Ru3Ti2As2 in R3m, no. 160, conduction-band electrons
functional: HSE06+SOC
absolute Seebeck coefficient S(T = 900 K) at doping level N = 1e+18 cm⁻³: -365 μV K⁻¹
absolute Seebeck coefficient S(T = 900 K) at doping level N = 1e+19 cm⁻³: -511 μV K⁻¹
absolute Seebeck coefficient S(T = 900 K) at doping level N = 1e+20 cm⁻³: -326 μV K⁻¹
absolute Seebeck coefficient S(T = 900 K) at doping level N = 1e+21 cm⁻³: -159 μV K⁻¹

ZrSe2S in P21/m, no. 11, 600 K
functional: r2SCAN+rVV10
median phonon mean free path for heat conduction: 4.3 nm
thermal-conductivity-weighted median phonon group velocity: 2.1 km s⁻¹
median relaxation time τ of the heat carriers: 2.1 ps